DFT results

DFT (r2SCAN) predicts that Zn2MnPN4 (Amm2, #38) has a K_0 of 190 GPa.

DFT (PBEsol) gives Ti3Ni4 (I4/mmm) (remark: without LO-TO splitting) a highest-frequency Γ mode without LO–TO splitting of 261 cm-1.

rev-vdW-DF2 gives PSF3 (Pmn21) (at 4 GPa) a directionally averaged hole effective mass (harmonic mean) of 1.558 m0.

rev-vdW-DF2 gives VW3Se8 (Pmm2) (-0.5% biaxial strain in the (010) plane) a calculated energy band gap of 0.00 eV.

DFT (r2SCAN) predicts that TaRu3 (Pm-3m, #221) (same cell size and shape as VRu3) has an elastic tensor component C44 of 242.1 GPa, a Poisson's ratio (Voigt–Reuss–Hill average) of 0.314, a longitudinal sound velocity v_l (polycrystalline) of 6.587 km s⁻¹, a polycrystalline transverse sound velocity of 3.431 km s⁻¹ and a θ_D from elastic constants of 480.6 K.

PET-OMat-S (machine-learned potential) gives VMo2SiN2 (P4mm) an E_f of -0.28 eV/atom.

DFT (PBEsol) predicts that Ni2AgAl4 (I4mm) has an atomic volume of 13.7 Å3/atom.

PBEsol+DMFT gives VW4S9Te (R3m, #160) a largest long-lived d-shell local moment in the paramagnetic state of 0.500 μ_B, an instantaneous d-shell moment (maximum over sites) of 1.827 μ_B and a quasiparticle mass enhancement 1/Z of 1.433.

DFT (r2SCAN) gives Cd4SnO5 (I4, #79) a theoretical density of 7.838 g cm⁻³, a mean nearest-neighbour (NN) spacing of 2.238 Å, a unit-cell parameter a of 7.395 Å, a lattice parameter c of 5.023 Å and a mean Sn-site bond distance (CN = 5) of 2.318 Å.

DD-PBE0 gives C5FeO5 (C2/c, #15) (under 1 GPa pressure) a calculated direct gap E_g,dir of 6.649 eV.

optPBE-vdW gives CoNi5S8 (F-43m, #216) (+2.4% uniaxial strain parallel to [110]) a DOS near E_F (about ±0.4 eV) of 0.601 states/eV per atom.

PET-MAD-S 1.6 (machine-learned potential) gives TiV3Rh12 (Im-3m, #229) a lowest zone-centre optic mode frequency (negative when imaginary) of 98.60 cm-1.

r²SCAN+D3(BJ) predicts that C22H18O2 (P-1, #2) (under 2 GPa pressure) (remark: doubtful) has a conduction-band effective mass of 5.14 m0.

DFT (PBEsol) predicts that NbSn3S7Se (R3m) has an atomic volume of 23.2 Å3/atom.

DFT (PBEsol) gives UPt2In (Fm-3m) (remark: not the ground state) a lowest zone-centre optic mode frequency (negative when imaginary) of 48.99 cm-1.

DFT (r2SCAN) predicts that Cu2ZnZrSe4 (Ama2, #40) has an E_f of -0.78 eV/atom.